First-principles data

BiLaNi (space group F-43m); PET-OMat-S (machine-learned potential); incompressibility 66 GPa
Ga5PSb4 (space group Imm2), (010) surface plane, 10.6 Å thick layer; HSE; calculated min. direct gap 1.214 eV
Au4MgIn7 (space group Fd-3m), far pair; WC; mean density of states in a window of roughly ±0.4 eV centred on EF 0.336 states/eV per atom
NaAuTe (space group P63/mmc), Zn substituting for Au, 1 in 8; PET-OMat-S (machine-learned potential); substitution energy 0.03 eV
Li4IrO5 (space group I4/m), F substituting for O (next to 1 Ir and 5 Li), 6.67% F; HSE; mean density of states in a window of roughly ±0.4 eV centred on EF 0.129 states/eV per atom
NbS8V2W (space group Imm2), P-for-S substitution (site 2 of 4), on 1 of 16 sublattice sites; r2SCAN+D3(BJ); lattice parameter a 3.251 angstrom; b-axis lattice constant 23.94 angstrom; unit-cell parameter c 5.638 angstrom; average distance from the dopant site to its 3 nearest neighbors 2.282 angstrom; volume change per atom 1.183 %
PdRh2 (space group I4/mmm), (100) surface plane, 6.7 Å thick layer; PET-MAD-S 1.6 (machine-learned potential); γ_surf 2.36 J/m^2
ZrGeSeTe3 (space group Cmc21), sheet, 1 layer; HISS+SOC; IP 5.31 eV
As2CuO2Y2Zn (space group P-4m2), neutral vacant As site, 32-atom simulation cell; r2SCAN+SOC; mean density of states in a window of roughly ±0.4 eV centred on EF 0.201 states/eV per atom
LiScAuAl (space group F-43m); GGA-PBEsol; volume 16.1 A^3/atom
perovskite CrO3Sc, neutral vacant Cr site, 40-atom simulation cell; HSE (remark: not the ground state; doubtful); calculated largest energy gap near the Fermi level 1.265 eV
Pb3Se2Sn2Te3 (space group C2/m), (100) surface plane, 12.8 Å thick layer; r²SCAN; IP 4.37 eV